PBEsol+SOC predicts that LaPt2Cu2 in P4/mmm (remark: doubtful: it includes the strain energy of another functional's geometry) has an energy of formation of -0.53 eV/atom.